PBE+D3 predicts that hexagonal Cs3K3ZnSe4 (P63mc) (remark: doubtful: it includes the strain energy of another functional's geometry) has an alloy formation enthalpy from the P63mc parent compounds K6ZnSe4 and Cs6ZnSe4 of -17.81 meV/atom.